compound & symmetry & system & method & remark & result \\
\hline
(1 1 0) AgBaSe3Y surface & Cmcm, no. 63 & 12.1 Å film & PBEsol & - & electron affinity (EA) 3.33 eV \\
S5SeZn6 & Pm, no. 6 & neutral sulfur interstitial (S_i), 24-atom cell & HISS & - & theoretical largest eigenvalue gap in the neighborhood of the Fermi level 2.963 eV; theoretical E_gap (HOMO-LUMO) 2.963 eV \\
In2TiV3 & Amm2, no. 38 & - & r²SCAN & - & bulk elastic modulus 134 GPa \\
Al5Au5Sr2 & Pmmm, no. 47 & mercury incorporated on the aluminum sublattice (HgAl) (next to 3 Al and 5 Au), 1 in 10 & r²SCAN & - & energy of substitution 0.64 eV \\
C5Hf6O & C2/m, no. 12 & - & HISS & doubtful & mean density of states in a window of roughly ±0.4 eV centred on E_F 0.164 states/eV per atom \\
Sc2Mo2C3 & C2/m & (001) surface, 10.3 Å film & PBEsol & - & mean density of states in a window of roughly ±0.2 eV centred on E_F 0.600 states/eV per atom \\
In4Mg5Pd4 & P-1, no. 2 & neutral boron interstitial (B_i), 26-atom cell, from the pure elements & HSE06 & doubtful: it includes the strain energy of another functional's geometry & defect formation enthalpy ΔH_f 2.58 eV \\
(1 0 0) Au3Pd2Sn2 surface & C2/m, no. 12 & 13.8 Å film & PBEsol & - & mean density of states in a window of roughly ±0.2 eV centred on E_F 0.311 states/eV per atom \\
MgRhRuZr & F-43m, no. 216 & iron incorporated on the rhodium sublattice (FeRh), 1 in 8 & PBEsol & doubtful & net spin magnetic moment per cell 1.74 Bohr magnetons \\
Co5Hf & F-43m, no. 216 & - & r²SCAN & - & mean density of states in a window of roughly ±0.4 eV centred on E_F 1.039 states/eV per atom; spin polarization near the Fermi level -63.82 %; highest spin moment of any atom 1.863 Bohr magnetons \\
Ba7In3O2 & P2/m & Y substituting for Ba (site 3 of 4), 1 in 14 & PBEsol & - & mean density of states in a window of roughly ±0.4 eV centred on E_F 0.525 states/eV per atom \\
chalcopyrite AgGaS2 & I-42d & Y substituting for Ag, 1 in 16 & rMS-RPBEl & doubtful: it includes the strain energy of another functional's geometry & energy of substitution -0.71 eV \\
CuC4N2H4Cl2 & C2/m & sheet, 1 layer & HISS & - & total magnetic moment per atom 0.08 Bohr magnetons per atom \\
CoIrTa4 & P4/mcc, no. 124 & neutral missing cobalt atom (VCo), 24-atom cell & PBEsol & - & mean density of states in a window of roughly ±0.4 eV centred on E_F 0.923 states/eV per atom \\
Ni3P & - & (001)-oriented film, about 10 Å thick & r²SCAN & - & mean density of states in a window of roughly ±0.2 eV centred on E_F 0.575 states/eV per atom \\
AgCs3F4 & Immm, no. 71 & neutral missing silver atom (VAg), 32-atom cell & r²SCAN & - & average nearest-neighbor outward relaxation at the defect site 0.349 Å; largest atomic shift in the host crystal 0.350 Å \\
Na2TlAs & P21/m & - & PET-OMat-S (machine-learned potential) & - & bulk elastic modulus 17 GPa \\
(0 1 0) Ba2CaO6W surface & C2/m, no. 12 & 5.9 Å film & r²SCAN & - & electron affinity (EA) 1.95 eV \\
Al5Pt & I4/mcm, no. 140 & gold incorporated on the platinum sublattice (AuPt), 1 in 4 & PBEsol & doubtful & mean density of states in a window of roughly ±0.4 eV centred on E_F 0.228 states/eV per atom \\
Ge6Nb2Ta & C222, no. 21 & tin incorporated on the tantalum sublattice (SnTa), 1 in 4 & r²SCAN & - & a-axis length 4.974 Å; unit-cell edge length b 8.708 Å; lattice parameter c 6.856 Å; avg. dopant–NN distance (10 neighbors) 2.932 Å; lattice volume change on a per-atom basis 2.359 % \\
BaLa5Sb6 & C2/m, no. 12 & hafnium incorporated on the lanthanum sublattice (HfLa) (site 3 of 3), 1 in 15 & r²SCAN & - & mean density of states in a window of roughly ±0.4 eV centred on E_F 0.393 states/eV per atom \\
Pt2Ag5 & C2/m & (100) surface, 8.9 Å film & PBEsol & doubtful & mean density of states in a window of roughly ±0.2 eV centred on E_F 0.316 states/eV per atom \\
PtSe6Ta2 & - & neutral missing tantalum atom (VTa) in a sheet, 27-atom cell & PBEsol & doubtful & work function φ 5.00 eV \\
FeMoNiPt & - & (100)-oriented film, about 7 Å thick & r²SCAN & doubtful & work function φ 4.69 eV \\
SeS & P212121 & Cl substituting for Se (site 2 of 2), 1 in 16 & vdW-DF2 & - & net spin magnetic moment per cell 0.999 Bohr magnetons; highest spin moment of any atom 0.291 Bohr magnetons \\
CaMgS2 & - & (001) film, about 8 Å thick (on the ordered crystal's own axes), with Mn for the outermost Mg & PBEsol & - & total magnetic moment per atom 0.83 Bohr magnetons per atom \\
CaScS2 & R-3m & - & r²SCAN & - & mean density of states in a window of roughly ±0.4 eV centred on E_F 0.416 states/eV per atom \\
MnAl & Pm-3m & (110) surface, 6.2 Å film & PBEsol & - & work function φ 4.76 eV \\
(0 1 0) Mg2Pd3Pt surface & Cmmm, no. 65 & 12.1 Å film & r2SCAN+SOC & doubtful & mean density of states in a window of roughly ±0.2 eV centred on E_F 0.529 states/eV per atom \\
Hf5Ru6Ta & Immm, no. 71 & - & HSE12s & - & mean density of states in a window of roughly ±0.4 eV centred on E_F 0.265 states/eV per atom \\
Pd6CuAl2 & Fmmm & (001) surface, 12.1 Å film & LDA & - & work function φ 5.07 eV \\
InSb-IV & Cmcm, no. 63 & yttrium incorporated on the indium sublattice (YIn) (site 1 of 2), 1 in 12 & rMS-RPBEl & - & mean density of states in a window of roughly ±0.4 eV centred on E_F 0.384 states/eV per atom \\